At the LAK on r²SCAN geometries level, a Zn atom (bonded to 4 O and 1 H; to 4 O without the defect; 2.01 Å from the defect) at interstitial H (charge -1; as H on metal; nearest metals Ga at 1.6 Å, Zn at 2.0 Å, Zn at 2.4 Å, Ga at 3.1 Å and Zn at 3.1 Å) in amorphous InGaZnO4 (cooled at 3 K/ps) (remark: such values missed their lab check; a learned potential made the glass; usually not the lowest form at this charge) shows a ⁶⁷Zn quadrupole coupling constant (C_Q) of -23.8 MHz.